PET-OMat-S+D3(BJ) (machine-learned potential) gives the (001) surface plane of MnCO3 (manganese(II) carbonate) in P2/c, #13 (11.6 Å thick) (remark: not the ground state) a surface energy γ of 0.58 J m-2.
DFT (PBEsol) gives the (010) ordered Hg0.25Zn0.75Te surface in Cm, #8 (4.4 Å thick) an EA of 3.35 eV.
DFT (r2SCAN) predicts that the (010) SrScCuTe3 surface in P2_1/m, #11 (6.3 Å thick) has an ionization potential of 4.46 eV.
hybrid DFT (HSE06) gives the (010) Ba2IrPdIn4 surface in Amm2, #38 (6.8 Å thick) (remark: doubtful: it includes the strain energy of another functional's geometry) a surface energy γ of 0.81 J m-2.
DFT (r2SCAN) gives a neutral vacant gold site (Va_Au) (next to 4 Au, 3 Cu and 5 Pd) in Pd3Au4Cu in C2/m, #12 (32 atoms per supercell) a mean outward NN displacement Δr around the defect of -0.050 Å and a largest displacement magnitude among host-lattice atoms of 0.098 Å.
MS0 predicts that NaSr2Ta3O9 in P-3m1, #164 has an electronic DOS in a window of about ±0.4 eV centered on the Fermi energy of 0.190 states/eV per atom.
DFT (r2SCAN) predicts that the (100) surface of CaGa3Al in I4mm (13.0 Å film) has a surface energy γ of 0.74 J m-2.
OFR2 gives BaPbCu2Te4 in Imma, #74 an electronic DOS in a window of about ±0.4 eV centered on the Fermi energy of 0.234 states/eV per atom.
DFT (PBEsol) gives Sb substituting for S (next to 2 Cr) in LaCrS3 in Pnma (1 in 24) a substitution energy of 2.78 eV.
DFT (LDA) gives a neutral As-on-Ga antisite (site 2 of 3) in In3Ga3P5As in Pm (24-atom cell) a net spin magnetic moment per cell of 0.002 μB and a largest atomic spin magnetic moment of 0.000 μB.
DFT (LDA) predicts that the (110) ordered MgSe0.5Te0.5 surface in P4/mmm, #123 (14.3 Å thick) has an ionization potential of 5.34 eV.
AM05 predicts that a neutral N interstitial in HfNb2WN4 in P-6m2 (32-atom cell) has an electronic DOS in a window of about ±0.4 eV centered on the Fermi energy of 0.312 states/eV per atom.
rMS-RPBEl gives LaAu in Pnma, #62 an electronic DOS in a window of about ±0.4 eV centered on the Fermi energy of 0.826 states/eV per atom.
DFT (PBEsol) predicts that cadmium incorporated on the sodium sublattice (Cd_Na) (site 2 of 2) in Na2LiScCl6 in R3, #146 (sublattice concentration 1/6) has a net spin magnetic moment per cell of 1 μB and a largest atomic spin magnetic moment of 0.366 μB.
r2SCAN+rVV10 predicts that zinc incorporated on the magnesium sublattice (Zn_Mg) (site 1 of 2) in Mg3Sc9O2 in P-3m1, #164 (sublattice concentration 1/6) has a substitution energy of -0.69 eV.
DFT (r2SCAN) predicts that Zn substituting for Cu in CaCu2O4 in Pmna (1 in 8) (remark: doubtful: two programs disagree under PBEsol) has a substitution energy of -0.30 eV.
DFT (r2SCAN) gives gallium incorporated on the aluminum sublattice (Ga_Al) in Ti4AlN3 MAX phase (doped with 25% gallium) an a-axis lattice constant of 2.985 Å, a length of lattice vector c of 23.36 Å, a ⟨d⟩ from the doped site to its 12 NNs of 2.877 Å and a relative change in mean atomic volume of -0.230 %.
DFT (PBEsol) predicts that Rh substituting for Ru (site 1 of 2) in RuCu3O6 in R-3 (1 in 4) (remark: doubtful) has a substitution energy of 0.96 eV.
hybrid DFT (HSE06) gives antimony incorporated on the tin sublattice (Sb_Sn) (site 3 of 5) in ordered Si0.5Sn0.5 in C2, #5 (sublattice concentration 1/15) a theoretical widest gap in the density of states around EF of 0.457 eV and a theoretical HOMO-LUMO gap of 0.000 eV.
hybrid DFT (HSE06) predicts that ordered CdS0.4Se0.6 in I-4m2, #119 has a theoretical widest gap in the density of states around EF of 1.671 eV and a theoretical HOMO-LUMO gap of 1.671 eV.
HSE03 gives the (100) CaAl2Te4 surface in P4/nbm, #125 (4.0 Å thick) a theoretical VBM–CBM gap of 2.62 eV.
MS-B86bl gives neutral silver on the palladium site (Ag_Pd) in Pd2AgZn in P4/mmm, #123 (32 atoms per supercell) an electronic DOS in a window of about ±0.4 eV centered on the Fermi energy of 0.253 states/eV per atom.
PET-OMat-S (machine-learned potential) gives a neutral vacant palladium site (Va_Pd) (site 2 of 3) in Y2Pd4Ga3Ge in P-4m2, #115 (30-atom cell, chemical potentials of the pure elements) an E_f of 1.56 eV.
N12-SX predicts that a thin (110)-oriented layer of RhPdZnGa (about 8 Å thick, with tin in place of the outermost gallium) has a theoretical VBM–CBM gap of 0.00 eV.
DFT (PBEsol) gives a neutral F vacancy (6-fold site) in CsK2PdF5 in P4/mbm (36-atom cell) (remark: doubtful) a theoretical widest gap in the density of states around EF of 1.596 eV.
SevenNet-l3i5 (machine-learned potential) gives Cr8N in P4_2/mnm, #136 a lowest q = 0 optical phonon frequency ν_opt (minus sign if imaginary) of 67.98 cm-1.
DFT (LDA) predicts that the (010) Pd4Ni2Ge2Si surface in Amm2, #38 (10.9 Å thick) has an electronic DOS in a window of about ±0.2 eV centered on the Fermi energy of 0.400 states/eV per atom.
MACE-MPA-0 (machine-learned potential) predicts that Al substituting for Sn in YNiSn in P31m (1 in 9) has a substitution energy of 0.30 eV.
hybrid DFT (HSE06) predicts that ordered Sn0.5Ge0.5Se in P2_1/c, #14 has a theoretical widest gap in the density of states around EF of 1.263 eV and a theoretical HOMO-LUMO gap of 1.263 eV.
DFT (LDA) gives a neutral Se-on-Bi antisite in NiBiSe in P213 (24-atom cell) an electronic DOS in a window of about ±0.4 eV centered on the Fermi energy of 0.542 states/eV per atom.
HSEsol gives the (10-10) Sc3Ru2Ir surface in P-3m1, #164 (3.9 Å thick) a theoretical VBM–CBM gap of 0.00 eV.
DFT (PBEsol) gives a neutral O vacancy in Ra2CuPoO6 in Fm-3m (40-atom cell) an electronic DOS in a window of about ±0.4 eV centered on the Fermi energy of 0.238 states/eV per atom.